DFT results

LaSc2Rh9 (space group C2/m), (100) surface, 8.4 Å film
functional: HSE06 hybrid DFT
calculated band-gap energy: 0.00 eV